Computed values

* La4Y2Sn3N2 in Imm2, #44: SevenNet-0 (machine-learned potential) bulk modulus 49 GPa
* CsRu2As2 in I4/mmm, #139: r²SCAN bulk modulus 43 GPa
* Ga8Sb7P in P3m1, #156: PET-OMat-S (machine-learned potential) bulk modulus 46 GPa
* Y4Ir7Ge6 in Im-3m, #229: PET-OMat-S (machine-learned potential) bulk modulus 152 GPa
* TiV3Ru8Ni4 in I4/mmm: PBEsol bulk modulus 277 GPa
* MgHg2Te3 in Imm2, #44: PET-MAD-S 1.6+D3(BJ) (machine-learned potential) bulk modulus 40 GPa
* Nb2WB6 in R-3m: PET-OMAD-S (machine-learned potential) bulk modulus 264 GPa
* Y3Ru2Ni in P4/mmm, #123: PBEsol bulk modulus 113 GPa